Calculated properties

r2SCAN predicts that a neutral Y-site vacancy (V_Y) in Tl9Ir4Y11 in Cmmm has a M_tot(with vacancy) − M_tot(pristine) of 0.00 μB.
r2SCAN predicts that a neutral N-site vacancy (V_N) in Sc8N7 in Fm-3m has a M_tot(with vacancy) − M_tot(pristine) of 0.00 μB.
r2SCAN gives a neutral S-site vacancy (V_S) in Hf3Sr2S8 in C2/m a M_tot(with vacancy) − M_tot(pristine) of 0.75 μB.
r2SCAN gives a neutral Y-site vacancy (V_Y) in Ga3PtY in Pnma a M_tot(with vacancy) − M_tot(pristine) of 0.00 μB.
r2SCAN+rVV10 predicts that a neutral Te vacancy in rock-salt CdTe in Fm-3m has a M_tot(with vacancy) − M_tot(pristine) of 0.00 μB.
r2SCAN gives a neutral O-site vacancy (V_O) in ilmenite MnCoO3 a M_tot(with vacancy) − M_tot(pristine) of 2 μB.
r2SCAN gives a neutral Cu-site vacancy (V_Cu) in Au4Cu3 in I4/mmm a M_tot(with vacancy) − M_tot(pristine) of 0.00 μB.
r2SCAN gives a neutral Sc-site vacancy (V_Sc) in ScAg3Cl6 in R-3 a M_tot(with vacancy) − M_tot(pristine) of 3 μB.